ZrCl4 (zirconium tetrachloride) (P2/c)
functional: r²SCAN+rVV10
average Bader charge of Zr: 2.41 e
average Bader charge of Cl: -0.60 e